According to r²SCAN, Sn2GaIn3 (space group No. 65) has a plasma frequency of 7.52 eV, a rms Fermi velocity of 11.3 ×10⁵ m/s, a resistivity times mean free path of 10.6 ×10⁻¹⁶ Ω m², a lowest plasma frequency of 4.84 eV, a highest plasma frequency of 9.98 eV and a resistivity times mean free path along best axis of 6.45 ×10⁻¹⁶ Ω m².
At the r²SCAN level, InAu2Zr2 (space group No. 127) shows a plasma frequency of 3.38 eV, a rms Fermi velocity of 4.23 ×10⁵ m/s, a resistivity times mean free path of 19.6 ×10⁻¹⁶ Ω m², a lowest plasma frequency of 2.83 eV, a highest plasma frequency of 4.28 eV and a resistivity times mean free path along best axis of 12.0 ×10⁻¹⁶ Ω m².
According to r²SCAN, Zn4In2Ga5 (space group P-1) has a plasma frequency of 6.83 eV, a rms Fermi velocity of 10.2 ×10⁵ m/s, a resistivity times mean free path of 11.5 ×10⁻¹⁶ Ω m², a lowest plasma frequency of 5.79 eV, a highest plasma frequency of 7.99 eV and a resistivity times mean free path along best axis of 8.92 ×10⁻¹⁶ Ω m².
At the r²SCAN level, ZnNiMn2N (space group No. 123) shows a plasma frequency of 2.69 eV, a rms Fermi velocity of 2.62 ×10⁵ m/s, a resistivity times mean free path of 20.2 ×10⁻¹⁶ Ω m², a lowest plasma frequency of 2.16 eV, a highest plasma frequency of 3.50 eV and a resistivity times mean free path along best axis of 12.7 ×10⁻¹⁶ Ω m².
According to r²SCAN, InPtPdY (space group No. 187) has a plasma frequency of 4.76 eV, a rms Fermi velocity of 5.56 ×10⁵ m/s, a resistivity times mean free path of 13.2 ×10⁻¹⁶ Ω m², a lowest plasma frequency of 3.74 eV, a highest plasma frequency of 5.19 eV and a resistivity times mean free path along best axis of 11.2 ×10⁻¹⁶ Ω m².
According to r²SCAN, Ti2NbN3 (space group Immm) has a plasma frequency of 7.34 eV, a rms Fermi velocity of 6.99 ×10⁵ m/s, a resistivity times mean free path of 6.75 ×10⁻¹⁶ Ω m², a lowest plasma frequency of 6.00 eV, a highest plasma frequency of 8.63 eV and a resistivity times mean free path along best axis of 5.11 ×10⁻¹⁶ Ω m².
According to r²SCAN, Sc2MgInN (space group P4/mmm) has a plasma frequency of 1.31 eV, a rms Fermi velocity of 3.66 ×10⁵ m/s, a resistivity times mean free path of 132 ×10⁻¹⁶ Ω m², a lowest plasma frequency of 1.29 eV, a highest plasma frequency of 1.36 eV and a resistivity times mean free path along best axis of 129 ×10⁻¹⁶ Ω m².
At the r²SCAN level, AlPt2Pd6 (space group No. 136) shows a plasma frequency of 4.83 eV, a rms Fermi velocity of 3.41 ×10⁵ m/s, a resistivity times mean free path of 8.93 ×10⁻¹⁶ Ω m², a lowest plasma frequency of 4.69 eV, a highest plasma frequency of 4.90 eV and a resistivity times mean free path along best axis of 8.49 ×10⁻¹⁶ Ω m².
At the r²SCAN level, Ir2ScY (space group No. 225) shows a plasma frequency of 3.82 eV, a rms Fermi velocity of 5.33 ×10⁵ m/s and a resistivity times mean free path of 19.9 ×10⁻¹⁶ Ω m².
According to r²SCAN, Na8AuHg2 (space group C2/m) has a plasma frequency of 4.16 eV, a rms Fermi velocity of 7.17 ×10⁵ m/s, a resistivity times mean free path of 21.2 ×10⁻¹⁶ Ω m², a lowest plasma frequency of 3.93 eV, a highest plasma frequency of 4.38 eV and a resistivity times mean free path along best axis of 19.1 ×10⁻¹⁶ Ω m².
At the r²SCAN level, α-Ta3P shows a plasma frequency of 2.22 eV, a rms Fermi velocity of 2.45 ×10⁵ m/s, a resistivity times mean free path of 26.5 ×10⁻¹⁶ Ω m², a lowest plasma frequency of 2.17 eV, a highest plasma frequency of 2.32 eV and a resistivity times mean free path along best axis of 26.0 ×10⁻¹⁶ Ω m².
According to r²SCAN, barium digermanide (BaGe2) (space group No. 164) has a plasma frequency of 1.62 eV, a rms Fermi velocity of 5.40 ×10⁵ m/s, a resistivity times mean free path of 108 ×10⁻¹⁶ Ω m², a lowest plasma frequency of 1.03 eV, a highest plasma frequency of 1.84 eV and a resistivity times mean free path along best axis of 84.9 ×10⁻¹⁶ Ω m².
At the r²SCAN level, Al2PtSc8 (space group No. 71) shows a plasma frequency of 1.76 eV, a rms Fermi velocity of 2.03 ×10⁵ m/s, a resistivity times mean free path of 34.6 ×10⁻¹⁶ Ω m², a lowest plasma frequency of 0.99 eV, a highest plasma frequency of 2.09 eV and a resistivity times mean free path along best axis of 23.3 ×10⁻¹⁶ Ω m².
According to r²SCAN, In2Cu9Zr (space group No. 166) has a plasma frequency of 4.04 eV, a rms Fermi velocity of 4.16 ×10⁵ m/s, a resistivity times mean free path of 14.0 ×10⁻¹⁶ Ω m², a lowest plasma frequency of 3.67 eV, a highest plasma frequency of 4.21 eV and a resistivity times mean free path along best axis of 13.1 ×10⁻¹⁶ Ω m².
At the r²SCAN level, Co12NdB6 (space group No. 166) shows a plasma frequency of 2.74 eV, a rms Fermi velocity of 2.24 ×10⁵ m/s, a resistivity times mean free path of 17.5 ×10⁻¹⁶ Ω m², a lowest plasma frequency of 2.43 eV, a highest plasma frequency of 2.88 eV and a resistivity times mean free path along best axis of 17.3 ×10⁻¹⁶ Ω m².
According to r²SCAN, GaHf3 (space group No. 221) has a plasma frequency of 3.97 eV, a rms Fermi velocity of 4.14 ×10⁵ m/s and a resistivity times mean free path of 13.2 ×10⁻¹⁶ Ω m².